Simulation summary

[r²SCAN+rVV10] clean Si(001)-2×1, band of the antisymmetric P-H stretch of PH2 bonded to Ge (one mode per cell) at the reacting site after the step PH3(g) → PH2* + H* (at the two atoms of one dimer (bare Ge and bare Ge)), 2.4 nm² cell (remark: not checked against measurements; this method's intensities are noisy on Si and Ge, and weak ones by twofold or more; the product may have lower forms): out-of-plane IR intensity per cell = 2.7 km/mol
[DFT (PBEsol)] α-cristobalite SiO2(101) with 4.9 single silanols per nm², band of the symmetric N-H stretch of NH2 bonded to Hf and N (one mode per cell) at the reacting site after the step O-HfCl3* + N2H4 → O-HfCl2(NHNH2)* + HCl (earlier: HfCl4 binds at O-H and loses Cl as HCl), 1.6 nm² cell (remark: not checked against measurements; the product may have lower forms): out-of-plane IR intensity per cell = 0.9 km/mol